| formula | space group | theory | remark | result |
|---|---|---|---|---|
| LaY2O4I | P4/mmm | PBEsol | - | shear modulus (Hill average) 21.31 GPa; Young's modulus (Hill average) 57.54 GPa; elastic constant C11 175.4 GPa; elastic constant C12 59.02 GPa; elastic constant C13 22.32 GPa |
| La3Ru2NiSn3 | P-62m | MACE-MPA-0 (machine-learned potential) | doubtful: the cell is unstable against strain in DFT | shear modulus (Hill average) 27.74 GPa; Young's modulus (Hill average) 74.61 GPa; elastic constant C11 112.1 GPa; elastic constant C12 62.23 GPa; elastic constant C13 64.31 GPa; elastic constant C33 116.9 GPa |